First-principles data

We ran r²SCAN on r²SCAN+rVV10 geometries on reacted SiCl2 (split into ClSi (on Ru) and Cl (on Ru)) on pristine Ru(0001) (coverage 0.99 per nm²) (remark: other products may be lower) and found that its work function with the adsorbate is 5.16 eV.